monoclinic K2Ge2SiO7 (P2_1) by r²SCAN => ΔEf -2.2 eV/atom
Ag3NbO4 (P-1) by r²SCAN => ΔEf -1.3 eV/atom